Simulation summary

crystal; space group; system; theory; remark; result
inverse spinel Mg2SnO4; Imma; -; LDA; -; volume 11.5 Å³ per atom
GeBiSbTe4; -; 2D sheet; PBEsol; doubtful; electron affinity 4.27 eV
AgCu3O2; Cmce; -1% (001) biaxial strain; LDA; doubtful; mean in-plane stress, positive in tension -0.456 GPa
W3Mo2; Fmmm; +2% (001) biaxial strain; PET-OMat-S (machine-learned potential); -; "energy relative to the unstrained cell 17.89 meV/atom; mean in-plane stress, positive in tension 8.590 GPa"
WMo2VSeO7; Cm; -; PBE+D3(BJ); -; density of states within about 0.4 eV of the Fermi level 0.180 states/eV per atom
YGa5; P6/mmm; -; MACE-MPA-0 (machine-learned potential); -; "elastic constant C11 65.10 GPa; elastic constant C12 57.38 GPa; elastic constant C13 39.09 GPa; elastic constant C33 62.16 GPa; elastic constant C44 -5.45 GPa"
BaSrNb2O6; Fm-3m; -; PBEsol; -; density of states within about 0.2 eV of the Fermi level 0.250 states/eV per atom
ScGaAl2O6; Cm; -; r²SCAN; -; computed smallest direct gap 4.841 eV
aluminum oxide; R3m; under uniaxial strain of +2.4% in the [0001] direction; rigid-ion Morse (force field); -; "energy relative to the unstrained cell 4.613 meV/atom; uniaxial stress, positive in tension 6.720 GPa"
CoNi3Cu2Sn2; Pm; +1.6% (010) biaxial strain; MACE-MPA-0 (machine-learned potential); -; volume 13.5 Å³ per atom
WMo3Te8; Imm2; -; rVV10; -; volume 26.6 Å³ per atom
rock-salt PbTe; Fm-3m; +1.5% uniaxial strain along [001]; GFN1-xTB (tight binding); -; "energy relative to the unstrained cell 6.460 meV/atom; uniaxial stress, positive in tension 4.426 GPa"